Calculated properties

- amorphous SiO2 surface bearing 4.1 OH groups per nm², pentakis(dimethylamido)tantalum adsorbed on a full inhibitor layer of bis(dimethylamino)dimethylsilane (bound by SiMe2(NMe2)2 + H* → SiC4H12N* + C2H7N; 2.1 per nm²), less one molecule per cell,, supercell area of 1.45 nm²: HSE06-D3(BJ)//r²SCAN+rVV10 (remark: not checked against measurements; one patch of a glass that a learned potential made; the reference layer relaxed to a lower form; the slab has a lower form) non-dissociative adsorption energy (negative if bound) -0.96 eV
- W (110), bare, HfCl4 adsorbed on a full inhibitor layer of 3-hexyne (bound by hexyne → C6H9* + ½ H2; 3.4 per nm²), supercell area of 1.48 nm²: optB88-vdW//r²SCAN+rVV10 (remark: not checked against measurements) non-dissociative adsorption energy (negative if bound) -0.58 eV
- a-Si3N4 slab terminated by NH2 (4.3 nm⁻²) and NH (4.3 nm⁻²), ZrCl4 adsorbed, supercell area of 1.16 nm²: r²SCAN+rVV10 (remark: not checked against measurements; one patch of a glass that a learned potential made; the slab has a lower form) non-dissociative adsorption energy (negative if bound) -2.08 eV
- bare Ru(0001), tetrakis(tert-butoxo)hafnium adsorbed on a full inhibitor layer of butylphosphonic acid (bound by BuPO3H2 → PC4H10O3* + ½ H2; 5.7 per nm²), less one molecule per cell,, 1.57 nm² cell: r²SCAN+rVV10 (remark: not checked against measurements; the reference layer relaxed to a lower form) non-dissociative adsorption energy (negative if bound) -0.88 eV